formula, symmetry, case, method, remark, result
trigonal LaLuO3 (11-20), P3m1, 3.8 Å film, GGA-PBEsol, -, electron affinity 1.63 eV
orthorhombic AuCuO, Cmme, "neutral vacancy on the Au sublattice (V_Au), 24-atom cell", r²SCAN, -, computed widest gap near the Fermi level 0.497 eV; computed gap between filled and empty levels 0.000 eV
monoclinic Hg3O2Cl2 (001), P21/c, 9.6 Å film, GGA-PBE, "doubtful: the cells may differ in a second way, such as a distortion that only some of them made, so their differences needn't come from the stated change", computed smallest direct gap 1.852 eV
rhombohedral MgS2 (11-20), R-3m, 5.9 Å film, rVV10, -, electron affinity 3.85 eV